First-principles data

HSE06 on r²SCAN geometries gives an O atom (bonded to 4 In at 2.15 to 2.20 Å) in amorphous In-Zn oxide (In:Zn = 5:1) (defect-free, quenched sample 4) (remark: such values missed their lab check; a learned potential made the glass) an electric quadrupole coupling constant C_Q of the O-17 nucleus of 1.78 MHz.
r2SCAN predicts that an O atom (bonded to 3 Ga at 1.87 to 1.93 Å) in amorphous In-Ga oxide (In:Ga = 1:1) (defect-free, quenched sample 5) (remark: such values missed their lab check; a learned potential made the glass) has an electric quadrupole coupling constant C_Q of the O-17 nucleus of 6.33 MHz and a quadrupolar asymmetry parameter ηQ of 0.45.
r2SCAN predicts that an O atom (bonded to 4 Zn; 3.88 Å from the defect) at an O vacancy holding one H (charge -1; as H on metal; the missing O was bonded to 3 In and 1 Zn; nearest metals In at 1.6 Å, In at 2.0 Å, Zn at 2.3 Å, In at 2.7 Å and In at 3.6 Å) in amorphous InZnO_x (In/Zn = 1/3) (remark: such values missed their lab check; a learned potential made the glass; it may ionize in a larger cell; metals trap two of the electrons, and in HSE06 such forms are almost never as stable as charge +1) has an electric quadrupole coupling constant C_Q of the O-17 nucleus of -2.65 MHz and a quadrupolar asymmetry parameter ηQ of 0.65.
r2SCAN gives an O atom (bonded to 2 In, 1 Ga and 1 Zn; to 1 In, 1 Ga and 1 Zn without the defect; 2.65 Å from the defect) at an O vacancy with one H 3.7 Å away (charge -1; as H on metal; the missing O was bonded to 1 In, 1 Ga and 2 Zn; the metals nearest to the vacant site are Ga at 1.2 Å, Ga at 1.7 Å, Ga at 2.8 Å, Zn at 3.0 Å and In at 3.3 Å) in a-InGaZnO4 cooled at a rate of 3 × 10¹² K/s (remark: such values missed their lab check; a learned potential made the glass; it may ionize in a larger cell; metals trap two of the electrons, and in HSE06 such forms are almost never as stable as charge +1) an electric quadrupole coupling constant C_Q of the O-17 nucleus of -2.89 MHz and a quadrupolar asymmetry parameter ηQ of 0.78.